First-principles data

Q: What does r2SCAN on HSE06 geometries give for Lu on Hf's site next to interstitial Cu in monoclinic HfO2 (P21/c) (charge +1, spin 1/2, about C1 symmetry)?
A: The spin population summed over all Cu atoms is 0.56 electrons, the spin population summed over all Hf atoms is -0.01 electrons, the spin population summed over all Lu atoms is 0.00 electrons and the spin population summed over all O atoms is 0.45 electrons.

Q: What does r2SCAN+rVV10 give for MgCp2 adsorbed on α-cristobalite SiO2(101) with 4.9 F per nm² (coverage 0.61 per nm², intact)?
A: The surface deformation energy is 0.02 eV, the adsorbate preparation energy is 0.01 eV, the interaction energy between the deformed adsorbate and the deformed surface is -0.49 eV and the non-local dispersion part of the adsorption energy is -0.33 eV.